PBEsol+D3(BJ) predicts that the (11$\bar{2}$0) surface of ordered InP$_{0.6}$As$_{0.4}$ in R3m, no. 160 (t$_{film}$ = 6.3 Å) has a VBM depth below vacuum of 5.1 eV.
LDA predicts that the (11-20) surface of KCaCO3F in P-6m2 (12.9 Å film) has a VBM depth below vacuum of 6.1 eV.
PBE+D3(BJ) predicts that the (010) surface of PbSn3O8 in Cmmm (10.3 Å film) has a VBM depth below vacuum of 7.2 eV.
PBEsol predicts that the (110) surface of ordered Sn$_{0.5}$Ge$_{0.5}$O$_2$ in I4$_1$md, no. 109 (t$_{film}$ = 9.4 Å) has a VBM depth below vacuum of 8.0 eV.
LDA gives the (111) surface of antifluorite Li$_2$Te in Fm$\bar{3}$m, no. 225 (t$_{film}$ = 11.2 Å) a VBM depth below vacuum of 4.8 eV.
PBE predicts that the (001) surface of MgTiO$_3$ in C2/m, no. 12 (t$_{film}$ = 19.1 Å) has a VBM depth below vacuum of 6.6 eV.
r2SCAN predicts that the (001) surface of rutile SnO$_2$ (t$_{film}$ = 4.9 Å) has a VBM depth below vacuum of 6.5 eV. In the lab, SnO2 (P42/mnm) shows an ionisation energy of 8.6 eV.
PBEsol gives the (11$\bar{2}$0) surface of ordered AlAs$_{0.5}$Sb$_{0.5}$ in R3m, no. 160 (t$_{film}$ = 8.5 Å) a VBM depth below vacuum of 5.0 eV.
WC predicts that the (110) surface of TiRuTe in F$\bar{4}$3m, no. 216 (t$_{film}$ = 10.7 Å) has a VBM depth below vacuum of 4.1 eV.
optB88-vdW gives a 2D form of 24H-CdI$_2$ in P3m1, no. 156 (3 ML) a VBM depth below vacuum of 6.5 eV.
PBE predicts that the (101) surface of Bi$_2$O$_2$Te in I4/mmm, no. 139 (t$_{film}$ = 3.8 Å) has a VBM depth below vacuum of 4.9 eV.
r2SCAN gives a 2D form of PbO a VBM depth below vacuum of 5.0 eV.
PBEsol gives the (100) surface of InGa$_2$As$_3$ in Imm2, no. 44 (t$_{film}$ = 6.1 Å) a VBM depth below vacuum of 5.0 eV.
LDA predicts that the (10$\bar{1}$0) surface of Al$_2$InGaO$_6$ in P$\bar{3}$m1, no. 164 (t$_{film}$ = 8.2 Å) has a VBM depth below vacuum of 6.3 eV.
PBE gives the (11$\bar{2}$0) surface of ordered Mg$_{0.5}$Zn$_{0.5}$O in R3m, no. 160 (t$_{film}$ = 8.2 Å) a VBM depth below vacuum of 5.5 eV.
PBE predicts that a 2D form of WSSe in Pm, no. 6 (1 ML) (remark: doubtful) has a VBM depth below vacuum of 5.0 eV.
PBE predicts that the (001) surface of Na$_4$OBr$_2$ in I4/mmm, no. 139 (t$_{film}$ = 14.5 Å) has a VBM depth below vacuum of 4.0 eV.
HSE06@PBE gives the (010) surface of InGa$_3$P$_2$As$_2$ in Cm, no. 8 (t$_{film}$ = 10.0 Å) a VBM depth below vacuum of 5.5 eV.
PBE0@PBE gives the (0001) surface of α-Ga$_2$O$_3$ (t$_{film}$ = 4.5 Å) a VBM depth below vacuum of 7.8 eV.
PBE predicts that the (11-20) surface of PbSb2O6-type SrSb2O6 in P-31m (10.7 Å film) has a VBM depth below vacuum of 7.1 eV.
PBEsol predicts that the (10$\bar{1}$0) surface of wurtzite ZnTe in P6$_3$mc, no. 186 (t$_{film}$ = 7.4 Å) has a VBM depth below vacuum of 5.2 eV. In experiments on ZnTe (phase not stated), the ionisation energy is 5.76 eV (photothreshold).
rev-vdW-DF2 predicts that a 2D form of Sn$_2$Ge$_6$S$_3$Se$_5$ in Pm, no. 6 (1 ML) has a VBM depth below vacuum of 4.9 eV.
PBEsol+D3(BJ) predicts that a (110)-cut slab of KCl (roughly 9 Å in thickness, outermost K sites occupied by Cs) has a VBM depth below vacuum of 4.9 eV.
LDA gives the (100) surface of In2AlAs2Sb in Imm2 (4.4 Å film) a VBM depth below vacuum of 5.2 eV.
PBE gives the (10-10) surface of wurtzite InSb in P63mc (8.1 Å film) a VBM depth below vacuum of 4.6 eV. Experiment gives InSb (F-43m) an ionisation energy of 4.8 eV (sum of gap and electron affinity).
r2SCAN gives the (001) surface of anatase HfO$_2$ (t$_{film}$ = 7.9 Å) a VBM depth below vacuum of 6.2 eV.
PBE gives a (100)-cut slab of Al$_3$N$_2$As (about 10 Å thick, orientation given in the ordered crystal's axes, with antimony in place of the outermost arsenic) a VBM depth below vacuum of 5.1 eV.
BLYP gives the (11$\bar{2}$0) surface of AlGaMgO$_4$ in R3m, no. 160 (t$_{film}$ = 6.3 Å) a VBM depth below vacuum of 5.9 eV.
r2SCAN predicts that the (11-20) surface of Ga3P2As in P3m1 (3.9 Å film) has a VBM depth below vacuum of 5.7 eV.
PBEsol predicts that the (100) surface of SnHfO4 in Cmmm (13.5 Å film) has a VBM depth below vacuum of 7.5 eV.
rVV10 predicts that a 2D form of YCl$_3$ in C2/m, no. 12 (2 ML) has a VBM depth below vacuum of 8.3 eV.
PBEsol gives the (110) surface of ScGaAlN$_3$ in I4mm, no. 107 (t$_{film}$ = 4.3 Å) a VBM depth below vacuum of 4.2 eV.